First-principles data

Hf4CN3 in Pm-3m, under biaxial strain of +1% in the (001) plane, other dimensions fixed | PET-MAD-S 1.6 (machine-learned potential) | energy relative to the unstrained cell 4.502 meV/atom | mean in-plane stress, positive in tension 5.832 GPa
ScInO3 in R32, under biaxial strain of +3% in the (0001) plane, other dimensions fixed | DFT-PBEsol | energy relative to the unstrained cell 28.10 meV/atom | mean in-plane stress, positive in tension 11.95 GPa
MgZnO2 in R3m, +3% biaxial strain in the (0001) plane | rigid-ion Morse (force field) | energy relative to the unstrained cell 14.94 meV/atom | mean in-plane stress, positive in tension 6.538 GPa
Cd2Zn2S3Se in P3m1, +0.5% biaxial strain in the (0001) plane | DFT-PBEsol | energy relative to the unstrained cell 0.384 meV/atom | mean in-plane stress, positive in tension 0.542 GPa
ordered Si0.375Ge0.625 in P-43m, +0.5% equibiaxial strain in (001) | GFN1-xTB (tight binding) | energy relative to the unstrained cell 0.432 meV/atom | mean in-plane stress, positive in tension 0.568 GPa
ordered ZnS0.5Te0.5 in P-4m2, -1% equibiaxial strain in (001) | PET-OMAD-S (machine-learned potential) | energy relative to the unstrained cell 1.329 meV/atom | mean in-plane stress, positive in tension -0.889 GPa
rock-salt ZrN in Fm-3m, +3% biaxial strain in the (001) plane | PET-OMAD-S (machine-learned potential) | energy relative to the unstrained cell 34.84 meV/atom | mean in-plane stress, positive in tension 14.67 GPa
ordered Sn0.5Ge0.25Si0.25O2 in I-4, +1.5% equibiaxial strain in (100) | DFT-PBEsol | energy relative to the unstrained cell 3.079 meV/atom | mean in-plane stress, positive in tension 3.388 GPa
gahnite (ZnAl2O4), under uniaxial strain of +1.5% in the [111] direction | DFT-PBEsol | energy relative to the unstrained cell 2.146 meV/atom | uniaxial stress, positive in tension 5.046 GPa
Mo3AlC2 in P63/mmc, -2.4% biaxial strain in the (0001) plane | DFT-PBEsol (remark: doubtful) | energy relative to the unstrained cell 16.50 meV/atom
GaTe, 2D form, uniaxially strained by +0.75% along a shortest lattice vector | SevenNet-0 (machine-learned potential) | energy relative to the unstrained cell 0.311 meV/atom | uniaxial stress, positive in tension 0.353 N/m
Zr5CN4 in C2/m, +1% biaxial strain in the (100) plane | MACE-MPA-0 (machine-learned potential) | energy relative to the unstrained cell 3.685 meV/atom | mean in-plane stress, positive in tension 4.698 GPa
Ag2ZnGeS4 in I-4, +1.5% equibiaxial strain in (001) | PET-OMat-S (machine-learned potential) | energy relative to the unstrained cell 1.784 meV/atom | mean in-plane stress, positive in tension 0.876 GPa
alpha-quartz SiO2 in P3121, -3% biaxial strain in the (0001) plane | PET-OMat-S (machine-learned potential) | energy relative to the unstrained cell 7.379 meV/atom | mean in-plane stress, positive in tension -3.015 GPa
NbBi in I41md, -0.8% biaxial strain in the (001) plane | PW91 | energy relative to the unstrained cell 1.804 meV/atom | mean in-plane stress, positive in tension -1.372 GPa
hexagonal ZnSe, under uniaxial strain of +1.6% in the [0001] direction | Stillinger-Weber (force field) | energy relative to the unstrained cell 1.457 meV/atom | uniaxial stress, positive in tension 1.311 GPa
zinc-blende AlP, +2.25% equibiaxial strain in (001) | DFT-PBE | energy relative to the unstrained cell 8.013 meV/atom | mean in-plane stress, positive in tension 2.674 GPa
ordered Ga0.5Al0.5P in P-4m2, +2% equibiaxial strain in (001) | DFT (LDA) | energy relative to the unstrained cell 6.632 meV/atom | mean in-plane stress, positive in tension 2.589 GPa
HfZrO4 in P21/m, +2.25% shear strain between [001] and [010] | MACE-MPA-0+D3(BJ) (machine-learned potential) | energy relative to the unstrained cell 1.139 meV/atom | shear stress 1.398 GPa
Fe2CoPd3Ni2 in Pmmm, +3% equibiaxial strain in (100) | EAM (force field) | energy relative to the unstrained cell 5.926 meV/atom | mean in-plane stress, positive in tension 2.016 GPa
tetragonal WSi2 in I4/mmm, -0.75% uniaxial strain along [100] | PET-OMAD-S (machine-learned potential) | energy relative to the unstrained cell 0.799 meV/atom | uniaxial stress, positive in tension -2.578 GPa
ordered Cd0.5Hg0.5S0.5Te0.5 in P3m1, under uniaxial strain of -0.5% in the [0001] direction | r2SCAN+SOC | energy relative to the unstrained cell 0.155 meV/atom | uniaxial stress, positive in tension -0.319 GPa
ordered Ga0.5Al0.5As0.5Sb0.5 in Pmm2, -1% equibiaxial strain in (001) | DFT (LDA) | energy relative to the unstrained cell 1.634 meV/atom | mean in-plane stress, positive in tension -1.054 GPa
Zr6Au2Cu in C2/m, +3.6% shear, axes [010] and [100] | EAM (force field) (remark: doubtful: it relaxed to a cell whose proportions differ from the given one's by over 8%) | energy relative to the unstrained cell 0.831 meV/atom | shear stress 0.350 GPa